Computed values

1. initially bare Rh(111), after adsorbing 5.4 F per nm², 0.75 nm² cell: rev-vdW-DF2//r2SCAN+rVV10 (remark: r2SCAN+rVV10 missed its lab check on level shifts; r2SCAN+rVV10's magnetism here may be an artefact) work function 6.38 eV, change in work function from the unmodified surface 0.93 eV